Crystal  Symmetry  Functional  Result
bismuthyl nitrate (BiO(NO<sub>3</sub>))  Pcca  r2SCAN+rVV10  Bader partial charge averaged over Bi sites 2.06 e; Bader partial charge averaged over N sites 0.92 e; Bader partial charge averaged over O sites -0.75 e
RbGeI<sub>2</sub>Br  Cm  r2SCAN+rVV10  Bader partial charge averaged over Rb sites 0.88 e; Bader partial charge averaged over Ge sites 0.80 e; Bader partial charge averaged over I sites -0.54 e; Bader partial charge averaged over Br sites -0.61 e